First-principles data

a single Bi adatom on Ir(100) by r²SCAN+rVV10 -> closest Ir separation at the diffusion saddle point (lowest-barrier hop) 2.62 Å, transition-state height above the clean surface's topmost atom, for the lowest-barrier hop 2.23 Å, Bader charge in the transition state (TS) of the easiest hop 0.62 e, magnitude of the adatom's Hirshfeld spin moment at the transition state of the lowest-barrier hop 0.00 Bohr magnetons